Calculated properties

Task: estimate the r2SCAN on HSE06 geometries result for a complex of a niobium-for-hafnium substitution and a lutetium-for-hafnium substitution in monoclinic HfO2 in #14 (charge +1, spin 1/2, about C1 symmetry, nucleus: Lu with 7 O at 2.15 to 2.33 Å, part of the defect, 2.33 Å from the atom with the most spin).
Answer: Voronoi atomic spin population ρ 0.004 electrons

Q: What does DFT-HSE06 give for a complex of a lanthanum-for-hafnium substitution and a fluorine-for-oxygen substitution in zircon-type HfSiO4 (charge -1, spin 1/2, about Cs symmetry, nucleus: F with 1 Si at 1.85 Å, 1 Hf at 2.37 Å and 1 La at 2.42 Å, part of the defect, 1.85 Å from the atom with the most spin) (remark: this charge is never the stable one)?
A: The Voronoi atomic spin population ρ is 0.000 electrons.

Q: What does DFT-HSE06 give for a complex of a strontium-for-zirconium substitution and a niobium-for-zirconium substitution in monoclinic ZrO2 in #14 (charge -2, spin 1/2, about C1 symmetry, nucleus: Zr with 7 O at 2.06 to 2.27 Å, 3.41 Å from the atom with the most spin)?
A: The Voronoi atomic spin population ρ is 0.007 electrons, the PAW-sphere s spin population of the atom is 0.002 electrons and the d-orbital spin population in the atom's PAW sphere is 0.005 electrons.

Task: estimate the DD-PBE0 on HSE06 geometries result for a zirconium-for-lanthanum substitution in hexagonal La2O3 in #164 (charge 0, spin 1/2, about Cs symmetry, nucleus: La with 7 O at 2.36 to 2.69 Å, 4.02 Å from the atom with the most spin, mean of 2 alike) (remark: this charge is never the stable one).
Answer: Voronoi atomic spin population ρ 0.005 electrons

Q: What does r2SCAN on HSE06 geometries give for a complex of a titanium-for-silicon substitution and a beryllium-for-silicon substitution in 4H-SiC (4H polytype, charge 0, spin 1, on the hexagonal site of Si and the quasi-cubic site of Si, about Cs symmetry, nucleus: C with 1 Be at 1.79 Å, 2 Si at 1.85 Å and 1 Ti at 2.01 Å, 3.03 Å from the atom with the most spin)?
A: The Voronoi atomic spin population ρ is 0.266 electrons.

Task: estimate the r2SCAN on HSE06 geometries result for a complex of a sulfur-for-phosphorus substitution and a sulfur-for-phosphorus substitution in 3C-GaP (charge +1, spin 1/2, about C2v symmetry, nucleus: P with 4 Ga at 2.36 Å, 5.97 Å from the atom with the most spin, mean of 4 alike) (remark: this charge is never the stable one).
Answer: Voronoi atomic spin population ρ 0.009 electrons

Task: estimate the DFT-HSE06 result for a gallium-for-phosphorus substitution in zinc blende InP in #216 (charge +3, spin 1/2, about Cs symmetry, nucleus: In with 4 P at 2.54 to 2.59 Å, 5.72 Å from the atom with the most spin, mean of 2 alike) (remark: this charge is never the stable one).
Answer: Voronoi atomic spin population ρ 0.018 electrons, PAW-sphere s spin population of the atom 0.003 electrons, p-orbital spin population in the atom's PAW sphere 0.015 electrons and d-orbital spin population in the atom's PAW sphere 0.004 electrons

Q: What does r2SCAN on HSE06 geometries give for a complex of an yttrium-for-hafnium substitution and a tantalum-for-hafnium substitution in HfZrO4 in #7 (polar orthorhombic phase, Hf and Zr in alternate (001) planes, charge +1, spin 1/2, about C1 symmetry, nucleus: Ta with 7 O at 1.93 to 2.20 Å, part of the defect, 4.32 Å from the atom with the most spin) (remark: a lower, rearranged state exists)?
A: The Voronoi atomic spin population ρ is -0.001 electrons.

Q: What does DFT-HSE06 give for interstitial Ca in diamond cubic Si in Fd-3m (charge 0, spin 1, about C3v symmetry, nucleus: Si with 4 Si at 2.34 to 2.36 Å, 4.56 Å from the atom with the most spin, mean of 6 alike) (remark: probably depends on the cell's size)?
A: The Voronoi atomic spin population ρ is 0.012 electrons, the PAW-sphere s spin population of the atom is 0.004 electrons, the p-orbital spin population in the atom's PAW sphere is -0.001 electrons and the d-orbital spin population in the atom's PAW sphere is 0.001 electrons.

Task: estimate the DFT-HSE06 result for a complex of a lithium-for-zinc substitution and a silver-for-zinc substitution in wurtzite ZnO (charge 0, spin 1, about Cs symmetry, nucleus: Ag with 4 O at 2.10 to 2.12 Å, part of the defect and with the most spin).
Answer: Voronoi atomic spin population ρ 0.590 electrons, PAW-sphere s spin population of the atom -0.015 electrons, p-orbital spin population in the atom's PAW sphere 0.014 electrons, d-orbital spin population in the atom's PAW sphere 0.568 electrons and Nf↑ − Nf↓ in the atom's PAW sphere 0.001 electrons

Task: estimate the DFT-HSE06 result for a complex of a lithium-for-aluminum substitution and a hafnium-for-aluminum substitution in wurtzite AlN in #186 (charge +1, spin 1, about Cs symmetry, nucleus: Hf with 5 N at 1.99 to 2.82 Å, part of the defect, 4.43 Å from the atom with the most spin).
Answer: Voronoi atomic spin population ρ 0.003 electrons, p-orbital spin population in the atom's PAW sphere 0.001 electrons and d-orbital spin population in the atom's PAW sphere 0.003 electrons

Q: What does r2SCAN on HSE06 geometries give for a complex of a zinc-for-gallium substitution and a titanium-for-gallium substitution in monoclinic Ga2O3 (charge +1, spin 1/2, on the Ga site with 4 O at a mean 1.84 Å and the Ga site with 6 O at a mean 2.00 Å, about C1 symmetry, nucleus: Ga with 4 O at 1.82 to 1.87 Å, 3.24 Å from the atom with the most spin)?
A: The Voronoi atomic spin population ρ is -0.003 electrons.

Q: What does DD-PBE0 on HSE06 geometries give for a complex of a vacant magnesium site and a titanium-for-magnesium substitution in rock salt MgO (charge +2, spin 1, about C2v symmetry, nucleus: Ti with 6 O at 1.88 to 2.10 Å, part of the defect, 4.58 Å from the atom with the most spin) (remark: HSE06, which gave the structure, may spread the hole too far)?
A: The Voronoi atomic spin population ρ is -0.001 electrons.

Task: estimate the r2SCAN on HSE06 geometries result for interstitial W in zinc-blende GaAs in F-43m (charge +1, spin 1/2, about C3v symmetry, nucleus: Ga with 4 As at 2.37 to 2.48 Å and 1 W at 2.74 Å, 2.74 Å from the atom with the most spin).
Answer: Voronoi atomic spin population ρ 0.015 electrons

Task: estimate the PBEsol on HSE06 geometries result for a complex of a manganese-for-gallium substitution and a lithium-for-gallium substitution in wurtzite GaN in #186 (charge +1, spin 1/2, about Cs symmetry, nucleus: Mn with 4 N at 1.72 to 1.83 Å, part of the defect and with the most spin) (remark: the ground state is unsure; may not be the lowest state of this charge; may be spin-contaminated).
Answer: Voronoi atomic spin population ρ 1.741 electrons

Task: estimate the r2SCAN on HSE06 geometries result for a complex of a carbon substitutional and a bismuth substitutional in Ge-I (at the measured lattice, charge 0, spin 1/2, about C3v symmetry, nucleus: Bi with 1 C at 2.56 Å and 3 Ge at 2.71 to 2.72 Å, part of the defect, 2.56 Å from the atom with the most spin).
Answer: Voronoi atomic spin population ρ 0.048 electrons

Task: estimate the r2SCAN on HSE06 geometries result for a complex of a lanthanum-for-aluminum substitution and a hafnium-for-aluminum substitution in α-Al2O3 in #167 (charge 0, spin 1/2, about C3 symmetry, nucleus: La with 9 O at 2.16 to 2.98 Å, part of the defect, 3.0 Å from the atom with the most spin).
Answer: Voronoi atomic spin population ρ 0.170 electrons

Q: What does r2SCAN on HSE06 geometries give for a complex of a vacancy and an oxygen substitutional in diamond (C) (charge +1, spin 1/2, about Cs symmetry, nucleus: C with 3 C at 1.49 to 1.51 Å, with the most spin, mean of 2 alike) (remark: may be spin-contaminated)?
A: The Voronoi atomic spin population ρ is 0.592 electrons.

Task: estimate the PBEsol on HSE06 geometries result for a complex of a sulfur-for-oxygen substitution and a hafnium-for-silicon substitution in α-quartz SiO2 (charge +3, spin 1/2, about C1 symmetry, nucleus: Hf with 6 O at 1.89 to 2.56 Å, part of the defect, 3.84 Å from the atom with the most spin).
Answer: Voronoi atomic spin population ρ 0.003 electrons

Q: What does DD-PBE0 on HSE06 geometries give for Ag on Si's site in β-Si3N4 in P63/m (charge 0, spin 3/2, about Cs symmetry, nucleus: Si with 4 N at 1.72 to 1.73 Å, 1.73 Å from the atom with the most spin, the higher in axial coupling's size of 2 such)?
A: The Voronoi atomic spin population ρ is 0.006 electrons.

Task: estimate the PBEsol on HSE06 geometries result for a manganese-for-yttrium substitution in cubic Y2O3 (charge -1, spin 5/2, on the Y site with 6 O at a mean 2.28 Å, about S6 symmetry, nucleus: Mn with 6 O at 2.30 Å, part of the defect and with the most spin).
Answer: Voronoi atomic spin population ρ 4.592 electrons